formula	symmetry	system	method	remark	result
the gas-phase protolysis MgCp2 + HI → MgCpI + CpH	-	-	CCSD(T)//ωB97X-D3(BJ)	-	ΔrH(298 K) -38.4 kJ/mol
ZrN	Fm-3m	in tension along [211], other stresses relaxed	r2SCAN	-	strain perpendicular to both the pulling direction and [01-1] at 15% axial extension -3.7 %; strain perpendicular to both the pulling direction and [01-1] at 16% axial extension -3.9 %; strain perpendicular to both the pulling direction and [01-1] at 17.5% axial extension -4.1 %; strain perpendicular to both the pulling direction and [01-1] at 20% axial extension -4.4 %
SiH4* + F* ⟶ SiH3* + HF* over the Si-terminated tetragonal-phase MoSi2(112) slab precovered with 16.9 F atoms per nm²	-	1.24 nm² cell	r²SCAN+rVV10//rev-vdW-DF2	the same calculation in rev-vdW-DF2 missed its lab check on clean surfaces' barriers; the surface itself rearranges; the layer has a lower arrangement that the search missed; the layer rearranges into a lower form than its reference; may include a further rebuilding of the surface; the barrier may be too low, as DFT didn't follow the whole path	barrier height from the separately adsorbed reactants 2.86 eV
β-Si3N4(0001) with 6.0 NH2 and 6.0 NH per nm²	-	reaction N-H* + VCl4 → N-VCl3* + HCl (first ligand exchange), 1.50 nm² cell	HSE06-D3(BJ)//r²SCAN+rVV10 with a ωB97M-V cluster correction	not checked against measurements; other bonds change too	reaction energy from separated reactants to separated products -0.53 eV; energy of reaction from isolated reactants to adsorbed products, before any product desorbs -1.29 eV; energy required to desorb the gaseous product 0.76 eV
the gas-phase dissociation Cr(C6H6)(CO)2⁺ → Cr(C6H6)(CO) + CO⁺	-	-	ωB97M-V//ωB97X-D3(BJ)	not checked against measurements	energy of dissociation at 0 K 9.58 eV
amorphous In-Ga-O with In:Ga = 1:1	-	In atom (with a share of the trapped electrons; neighbours O at 2.11, 2.18, 2.22 and 2.32 Å; nearest metal In at 2.96 Å; 2.6 Å from the defect) at interstitial H (charge -1; as a hydroxyl; nearest metals Ga at 2.4 Å, In at 2.5 Å, In at 2.6 Å, Ga at 3.1 Å and In at 3.2 Å)	HSE06 ΔSCF on r²SCAN geometries	not checked against measurements; a learned potential made the glass; metals trap two of the electrons, and in HSE06 such forms are almost never as stable as charge +1; includes a lasting rearrangement of the glass; without the cell's charged background, about 0.2 eV higher per unit of positive charge	In 3d binding energy relative to the average for indium in the defect-free film -0.29 eV
amorphous In-Ga-O with In:Ga = 3:1	-	O atom (bonded to 3 In and 1 Ga; 3.02 Å from the defect) at an O vacancy holding one H (charge -1; as H on metal; the missing O was bonded to 3 In and 1 Ga; nearest metals In at 2.1 Å, In at 2.2 Å, Ga at 2.5 Å, In at 2.7 Å and In at 3.6 Å)	LAK on r²SCAN geometries	such values missed their lab check; a learned potential made the glass; it may ionize in a larger cell; metals trap two of the electrons, and in HSE06 such forms are almost never as stable as charge +1	¹⁷O C_Q 2.54 MHz
gaseous PdCl2(cod)	-	name: dichloro(1,5-cyclooctadiene)palladium	ωB97M-V//ωB97X-D3(BJ)	-	Pd 4d character of the excess-electron orbital in the rearranged anion 50 %; Cl 3p character of the excess-electron orbital in the rearranged anion 27 %; C 2p character of the excess-electron orbital in the rearranged anion 13 %; excess-electron MO character beyond the occupied free-atom AO shells in the rearranged anion 5 %; square root of the mean-square radius of the rearranged anion's excess-electron orbital 1.9 Å